Calculated properties

- substitutional Zn on the Al site at the Σ5(310)[001] symmetric tilt grain boundary of CsCl-type NiAl, 1.29 solute atoms per nm²: RPBE (remark: not checked against measurements) lowest segregation energy relative to the same kind of site in bulk NiAl (negative if bound) -0.29 eV